In experiments on undoped Al2O3 (corundum, R-3c), the band gap is 9.1 eV (300 K, normal-incidence specular reflectance). With PBE, we obtain for a neutral O monovacancy in α-alumina (periodic cell with 40 atoms) a calculated largest Eg near the Fermi energy of 3.935 eV and a calculated highest occupied to lowest unoccupied eigenvalue gap of 3.935 eV.
With vdW-DF2, we obtain for a neutral O vacancy (6-fold site) in RbNaH2O2 (Pm) (36-atom cell) a calculated largest Eg near the Fermi energy of 2.216 eV and a calculated highest occupied to lowest unoccupied eigenvalue gap of 2.216 eV.
With HSEsol, we obtain for a Se-for-S substitution (next to 1 Sn and 2 Zr) in S4SnZr (P2/m) (substituted fraction x = 1/16) a calculated largest Eg near the Fermi energy of 0.539 eV and a calculated highest occupied to lowest unoccupied eigenvalue gap of 0.539 eV.
With LDA, we obtain for a Ge-for-B substitution in a sheet of BN (boron nitride) (substituted fraction x = 1/16) a calculated largest Eg near the Fermi energy of 2.968 eV and a calculated highest occupied to lowest unoccupied eigenvalue gap of 0.673 eV.
Measurements on undoped CuGaO2 (phase not stated) find an optical gap of 3.6 eV (direct absorption edge, at F and L points). With PBEsol+D3(BJ), we obtain for a neutral Ga monovacancy in 2H-copper gallium oxide (periodic cell with 32 atoms) a calculated largest Eg near the Fermi energy of 1.089 eV and a calculated highest occupied to lowest unoccupied eigenvalue gap of 0.000 eV.
In experiments on Si0.5Ge0.5 (alloy, amorphous), the optical gap is 1.43 eV (film, hydrogenated a-Si,Ge:H, about 50 at.% Ge, magnetron sputtered, Tauc plot). With PW91, we obtain for B substituting for Si in zinc-blende SiGe (F-43m) (1 in 16) a calculated largest Eg near the Fermi energy of 0.574 eV and a calculated highest occupied to lowest unoccupied eigenvalue gap of 0.000 eV.
Experiment gives undoped SiC (3C, F-43m) a band gap of 2.4 eV (indirect, low temperature). Calculations on P substituting for C in 3C-SiC (F-43m) (1 in 27) with HSE06 yield a calculated largest Eg near the Fermi energy of 2.023 eV and a calculated highest occupied to lowest unoccupied eigenvalue gap of 0.000 eV.
Calculations on Sr substituting for Ba (site 2 of 2) in Ba3Hf2SnO9 (P4/mmm) (1 in 6) with HSE06@PBE yield a calculated largest Eg near the Fermi energy of 4.437 eV and a calculated highest occupied to lowest unoccupied eigenvalue gap of 4.437 eV.
Calculations on a Zn-for-Al substitution in AlO6Y3 (R3) (substituted fraction x = 1/4) with LDA yield a calculated largest Eg near the Fermi energy of 4.160 eV and a calculated highest occupied to lowest unoccupied eigenvalue gap of 0.000 eV.
Calculations on a neutral S monovacancy in a sheet of AsSSbTe2 (+1.5% in-plane biaxial strain, 35-atom supercell) with HSE06@PBE yield a calculated largest Eg near the Fermi energy of 0.632 eV and a calculated highest occupied to lowest unoccupied eigenvalue gap of 0.318 eV.
Calculations on calcite-type GaBO3 (R-3c) with r²SCAN yield a calculated largest Eg near the Fermi energy of 4.977 eV and a calculated highest occupied to lowest unoccupied eigenvalue gap of 4.977 eV.
When undoped C (diamond, Fd-3m) is measured, the band gap is 5.48 eV (298 K). With PBEsol, we obtain for P substituting for C in lonsdaleite (C) (P63/mmc) (1 in 48) a calculated largest Eg near the Fermi energy of 2.544 eV and a calculated highest occupied to lowest unoccupied eigenvalue gap of 0.000 eV.
With HSE06, we obtain for AlBN2 (P3m1) (at a (0001) biaxial strain of -1.6%) a calculated largest Eg near the Fermi energy of 5.249 eV and a calculated highest occupied to lowest unoccupied eigenvalue gap of 5.249 eV.
Experimentally, undoped InN (zincblende, F-43m) has a band gap of 0.61 eV (direct). With PBE, we obtain for a Pb-for-In substitution in InN (indium nitride) (F-43m) (substituted fraction x = 1/16) a calculated largest Eg near the Fermi energy of 0.278 eV and a calculated highest occupied to lowest unoccupied eigenvalue gap of 0.000 eV.
With PBE, we obtain for Ge2N4Si (Cc) a calculated largest Eg near the Fermi energy of 2.697 eV and a calculated highest occupied to lowest unoccupied eigenvalue gap of 2.697 eV.
Calculations on a S-for-Se substitution (site 4 of 6) in Mo2Se6W (Cm) (substituted fraction x = 1/18) with vdW-DF yield a calculated largest Eg near the Fermi energy of 0.865 eV and a calculated highest occupied to lowest unoccupied eigenvalue gap of 0.865 eV.
With HSE06, we obtain for Sb substituting for S (next to 5 La) in α-LaS2 (P21/c) (1 in 16) a calculated largest Eg near the Fermi energy of 0.852 eV, a calculated highest occupied to lowest unoccupied eigenvalue gap of 0.852 eV, a net spin magnetisation per cell of 0.999 Bohr magnetons and a maximum site-projected spin moment of 0.317 Bohr magnetons.
Calculations on Cl2INa3 (P-3m1) (+2.4% biaxial strain in the (0001) plane, indexed on the ordered cell) with PBE0@PBE yield a calculated largest Eg near the Fermi energy of 4.750 eV and a calculated highest occupied to lowest unoccupied eigenvalue gap of 4.750 eV.
With HSE06@PBE, we obtain for Cd substituting for Zn in MgZnSnGeO6 (R3) (1 in 4) a calculated largest Eg near the Fermi energy of 3.926 eV and a calculated highest occupied to lowest unoccupied eigenvalue gap of 3.926 eV.
Calculations on a neutral Si vacancy (site 1 of 2) in HfZrSi2O8 (I-4) (24-atom cell) with HSE06 yield a calculated largest Eg near the Fermi energy of 3.217 eV, a calculated highest occupied to lowest unoccupied eigenvalue gap of 2.585 eV, a net spin magnetisation per cell of 4 Bohr magnetons and a maximum site-projected spin moment of 0.694 Bohr magnetons.
With r²SCAN, we obtain for a neutral Zr interstitial in HfZrTi2O8 (Pmm2) (24-atom cell) a calculated largest Eg near the Fermi energy of 2.333 eV and a calculated highest occupied to lowest unoccupied eigenvalue gap of 0.000 eV.
With PBE0, we obtain for Al6PAs2Sb3 (P3m1) a calculated largest Eg near the Fermi energy of 1.788 eV and a calculated highest occupied to lowest unoccupied eigenvalue gap of 1.788 eV.
Calculations on a neutral Te monovacancy (site 3 of 3) in a sheet of ordered GaTe0.5Se0.5 (periodic cell with 36 atoms) with HSE06@PBE yield a calculated largest Eg near the Fermi energy of 1.729 eV and a calculated highest occupied to lowest unoccupied eigenvalue gap of 1.729 eV.
In experiments on undoped SrTiO3 (cubic perovskite, Pm-3m), the band gap is 3.2 eV. Calculations on Ca substituting for Sr in cubic SrTiO3 (Pm-3m) (1 in 8) with HSE06 yield a calculated largest Eg near the Fermi energy of 3.304 eV and a calculated highest occupied to lowest unoccupied eigenvalue gap of 3.304 eV.